First-principles data

When Fe2Co(100) surface (Fmmm, #69) (5.6 Å thick layer) is calculated with LDA, the average DOS within approximately ±0.2 eV of the Fermi level is 1.222 states/eV per atom, the degree of spin polarisation around EF is -51.88 % and the largest atomic spin magnetic moment is 2.940 Bohr magnetons.

We ran GGA-PBE on CrFe4(100) surface (C2/m, #12) (11.4 Å thick layer) (remark: doubtful) and found that its average DOS within approximately ±0.2 eV of the Fermi level is 0.833 states/eV per atom, its degree of spin polarisation around EF is 7.89 % and its largest atomic spin magnetic moment is 2.643 Bohr magnetons.

When orthorhombic palladium monosilicide(010) surface (6.9 Å thick layer) is calculated with GGA-PBEsol, the average DOS within approximately ±0.2 eV of the Fermi level is 0.364 states/eV per atom.

We ran GGA-PBE on the (110) surface of WCu (P4/mmm) (11.2 Å film) and found that its average DOS within approximately ±0.2 eV of the Fermi level is 0.842 states/eV per atom.

We ran GGA-PBE on fluorite-type Al2Cu(110) surface (Fm-3m, #225) (8.2 Å thick layer) (remark: doubtful) and found that its average DOS within approximately ±0.2 eV of the Fermi level is 0.538 states/eV per atom.

When MnCuZn2 (P4/mmm, #123) is calculated with GGA-PBE, the average DOS within approximately ±0.2 eV of the Fermi level is 0.489 states/eV per atom, the Fermi velocity averaged over the Fermi surface is 5.316 10⁵ m/s, the degree of spin polarisation around EF is -33.35 % and the largest atomic spin magnetic moment is 2.740 Bohr magnetons.

We ran r²SCAN on Ti3SeS2(010) surface (Cm, #8) (9.8 Å thick layer) and found that its average DOS within approximately ±0.2 eV of the Fermi level is 0.535 states/eV per atom.

When SrPd2As2(100) surface (I4/mmm, #139) (8.7 Å thick layer) is calculated with r²SCAN (remark: doubtful), the average DOS within approximately ±0.2 eV of the Fermi level is 0.362 states/eV per atom.

When a sheet of CeLaTeI2 (R3m) (1 layer) is calculated with PBE+D3(BJ), the average DOS within approximately ±0.2 eV of the Fermi level is 1.446 states/eV per atom, the degree of spin polarisation around EF is 68.27 % and the largest atomic spin magnetic moment is 1.066 Bohr magnetons.

We ran PW91 on CaAgCoAs2 (I-4m2) (remark: not the ground state) and found that its average DOS within approximately ±0.2 eV of the Fermi level is 0.747 states/eV per atom.

When the (001) surface of BaSi (Cmcm) (6.1 Å film) is calculated with PBE+D3(BJ), the average DOS within approximately ±0.2 eV of the Fermi level is 1.093 states/eV per atom.

We ran GGA-PBE on a (10-10)-cut slab of Sc2Al (approximately 13 Å thick, with Zr on the outermost Sc sites) and found that its average DOS within approximately ±0.2 eV of the Fermi level is 1.275 states/eV per atom.